DFT results

formula  symmetry  case  theory  remark  surface energy σ [J m⁻²]
Tl₂ReCl₂Br₄(0 0 1) surface  C2/m, No. 12  5.9 Å thin film  SevenNet-0 (machine-learned potential)  not the ground state  0.01
MgZr₂Pt(1 1 0) surface  P4mm, No. 99  7.0 Å thin film  mBEEF  doubtful: it includes the strain energy of another functional's geometry  1.51
NbRhNi(1 0 0) surface  Amm2, No. 38  5.8 Å thin film  DFT-LDA  doubtful: it includes the strain energy of another functional's geometry  2.75
MgCdZn3Te5  R3m  (11-20) surface, 6.6 Å film  AM05  doubtful: it includes the strain energy of another functional's geometry  0.29
ZrAg4  Immm  (001) surface, 7.3 Å film  EAM (force field)  -  0.91
MoCo₃Ni₄(1 0 0) surface  I4/mmm, No. 139  8.7 Å thin film  r2SCAN meta-GGA  -  2.60
InAlSe2  I4/mcm  (100) surface, 4.1 Å film  DFT (PBEsol)  -  0.29
Pd8Si2P  C2/m  (110) surface, 7.7 Å film  DFT (PBEsol)  -  1.73
Fe₂NiGa(1 0 0) surface  I4/mmm, No. 139  5.2 Å thin film  r2SCAN meta-GGA  doubtful: it includes the strain energy of another functional's geometry  2.04
RuBiO₄(0 0 1) surface  P2₁/c, No. 14  3.7 Å thin film  r2SCAN meta-GGA  -  0.57
ScPt3Ga3  R-3  (10-11) surface, 11.0 Å film  HISS  doubtful: it includes the strain energy of another functional's geometry  1.48
Pd₈InAl₂(1 0 0) surface  C2/m, No. 12  12.9 Å thin film  r²SCAN+D3(BJ)  doubtful: it includes the strain energy of another functional's geometry  2.14
Mn4RhCo3  I4/mmm  (100) surface, 8.1 Å film  PET-OMat-S (machine-learned potential)  -  2.24
Mg₂Y(0 0 1) surface  I4₁/amd, No. 141  6.9 Å thin film  mBEEF  doubtful: it includes the strain energy of another functional's geometry  0.80
D022 WNi₃(1 0 0) surface  -  5.3 Å thin film  MEAM (force field)  -  2.11
Fe₂Rh₆B(1 1 1) surface  Fm3̄m, No. 225  4.5 Å thin film  HSE06 hybrid DFT  doubtful: it includes the strain energy of another functional's geometry  2.10